## WC-type MoP(10-11)/rhombohedral IrF3(0001) junction
r2SCAN+rVV10 results
remark: this method failed a lab check: work of separation
work of separation: 3.15 J m⁻²

## R-3m NiBr2(0001) on Fm-3m Mg2Si(110)
r2SCAN+rVV10 results
work of separation: 0.29 J m⁻²
smallest cross-interface atomic separation: 3.23 Å
dipole-induced potential shift at the interface: 0.76 eV

## cubic GeTe(111)/hexagonal ZnS(10-10) [4H polytype] junction
r2SCAN+rVV10 results
work of separation: 0.44 J m⁻²
smallest cross-interface atomic separation: 2.42 Å
dipole-induced potential shift at the interface: -0.66 eV

## P6422 TaSi2(10-10) on Pm-3m SrTiO3(110)
r2SCAN+rVV10 results
remark: this method failed a lab check: work of separation
work of separation: 1.95 J m⁻²

## P63/mmc WSe2(0001) on I-42d CuBS2(110)
r2SCAN+rVV10 results
work of separation: 0.28 J m⁻²
smallest cross-interface atomic separation: 3.32 Å
dipole-induced potential shift at the interface: 0.05 eV

## tetragonal CuGaSe2(110)/orthorhombic BaTiO3(010) junction
r2SCAN+rVV10 results
work of separation: 1.04 J m⁻²
smallest cross-interface atomic separation: 1.89 Å
dipole-induced potential shift at the interface: 1.58 eV

## C2/m As2Te3(100) on I4/mmm Rb2HgO2(001)
r2SCAN+rVV10 results
work of separation: 0.18 J m⁻²
smallest cross-interface atomic separation: 3.17 Å
dipole-induced potential shift at the interface: 1.35 eV

## rhombohedral Ga2O3(0001)/hexagonal CdS(0001)A junction
r2SCAN+rVV10 results
work of separation: 1.33 J m⁻²
smallest cross-interface atomic separation: 2.31 Å
dipole-induced potential shift at the interface: 0.26 eV

## F-43m ZnS(110) on Pnnm RuAs2(010)
r2SCAN+rVV10 results
work of separation: 1.25 J m⁻²
smallest cross-interface atomic separation: 2.44 Å
dipole-induced potential shift at the interface: 0.31 eV

## AuCu3-type TmIn3(100)/tetragonal NbO2(101) junction
r2SCAN+rVV10 results
remark: this method failed a lab check: work of separation
work of separation: 1.49 J m⁻²

## In(101)/TaSi2(11−21)
r2SCAN+rVV10 results
work of separation: 1.79 J m⁻²
work of adhesion (lesser of the work of separation and twice the metal surface energy): 1.03 J m⁻²
contact angle: 0 deg
metal–substrate distance: 2.17 Å

## hexagonal YGa2(0001)/rhombohedral AlF3(01-12) junction
r2SCAN+rVV10 results
remark: this method failed a lab check: work of separation
work of separation: 1.52 J m⁻²

## hexagonal Cd(10-10)/double perovskite Ca3WO6(001) junction
r2SCAN+rVV10 results
remark: this method failed a lab check: work of separation
work of separation: 0.85 J m⁻²

## tetragonal Ca3BN3(110)/rhombohedral AlF3(0001) junction
r2SCAN+rVV10 results
work of separation: 1.83 J m⁻²
smallest cross-interface atomic separation: 1.77 Å
dipole-induced potential shift at the interface: -3.16 eV

## cubic CdSe(110)/cubic NbRuSb(110) junction
r2SCAN+rVV10 results
work of separation: 1.66 J m⁻²
smallest cross-interface atomic separation: 2.56 Å
dipole-induced potential shift at the interface: 0.11 eV

## I4/mmm Bi2O2Te(103) on P21/c ZnAs2(010)
r2SCAN+rVV10 results
work of separation: 0.36 J m⁻²
smallest cross-interface atomic separation: 2.74 Å
dipole-induced potential shift at the interface: -0.12 eV

## P-6m2 TaN(11-20) on P63/mmc Ti3Al(0001)
r2SCAN+rVV10 results
work of separation: 4.83 J m⁻²
smallest cross-interface atomic separation: 2.21 Å
contact potential difference V_CPD: 0.28 eV

## CsCl-type ThTe(100)/tetragonal TeO2(100) junction
r2SCAN+rVV10 results
remark: this method failed a lab check: work of separation
work of separation: 0.23 J m⁻²

## Al3Sc(111)/corundum-type Al2O3(11−20)
r2SCAN+rVV10 results
remark: this method failed a lab check: a work of adhesion's change between two substrates
work of separation: 1.25 J m⁻²
work of adhesion (lesser of the work of separation and twice the metal surface energy): 1.25 J m⁻²
contact angle: 100 deg

## Ni(111)/B2O3(01−11)
r2SCAN+rVV10 results
remark: this method failed a lab check: a work of adhesion's change between two substrates
work of separation: 0.68 J m⁻²
work of adhesion (lesser of the work of separation and twice the metal surface energy): 0.68 J m⁻²
contact angle: 136 deg

## hexagonal MgB2(10-11)/cubic PbS(100) junction
r2SCAN+rVV10 results
remark: this method failed a lab check: work of separation
work of separation: 1.36 J m⁻²

## Cm B4C(010) on P-4m2 InGaSb2(100) [zincblende (110)]
r2SCAN+rVV10 results
work of separation: 2.47 J m⁻²
smallest cross-interface atomic separation: 2.03 Å
dipole-induced potential shift at the interface: -0.41 eV

## P4/nmm Ta2Se(001) on Pmmn CuTe(001)
r2SCAN+rVV10 results
work of separation: 0.40 J m⁻²
smallest cross-interface atomic separation: 3.43 Å
contact potential difference V_CPD: -0.97 eV

## hexagonal Pt2Si3(0001)/cubic LuRh2(111) junction
r2SCAN+rVV10 results
work of separation: 3.61 J m⁻²
smallest cross-interface atomic separation: 2.25 Å
contact potential difference V_CPD: -0.68 eV

## rhombohedral KHoS2(10-14)/trigonal SrMg2As2(0001) junction
r2SCAN+rVV10 results
work of separation: 0.79 J m⁻²
smallest cross-interface atomic separation: 2.51 Å
dipole-induced potential shift at the interface: -0.41 eV

## orthorhombic NdGaO3(100)/fluorite CaF2(110) junction
r2SCAN+rVV10 results
work of separation: 1.23 J m⁻²
smallest cross-interface atomic separation: 2.28 Å
dipole-induced potential shift at the interface: 1.33 eV

## tetragonal BaSrTi2O6(100) [perovskite (110)]/cubic MgAl2O4(110) junction
r2SCAN+rVV10 results
work of separation: 2.75 J m⁻²
smallest cross-interface atomic separation: 1.82 Å

## cubic TlBr(110)/zinc-blende AlSb(110) junction
r2SCAN+rVV10 results
work of separation: 0.46 J m⁻²
smallest cross-interface atomic separation: 2.44 Å
dipole-induced potential shift at the interface: -1.16 eV

## Cd(0001)/VB(111)
r2SCAN+rVV10 results
work of separation: 1.93 J m⁻²
work of adhesion (lesser of the work of separation and twice the metal surface energy): 0.92 J m⁻²
contact angle: 0 deg
metal–substrate distance: 2.17 Å

## P63/mcm Nb5N6(10-10) on P-6m2 MoP(10-10)
r2SCAN+rVV10 results
work of separation: 3.30 J m⁻²
smallest cross-interface atomic separation: 2.48 Å
contact potential difference V_CPD: -1.82 eV

## P63/mmc PtSn(10-10) on I41/a SrMoO4(001)
r2SCAN+rVV10 results
remark: this method failed a lab check: work of separation
work of separation: 0.40 J m⁻²

## Fd-3m Lu2Ti2O7(100) on P2/c ScNbO4(010)
r2SCAN+rVV10 results
work of separation: 1.54 J m⁻²
smallest cross-interface atomic separation: 2.06 Å
dipole-induced potential shift at the interface: 0.27 eV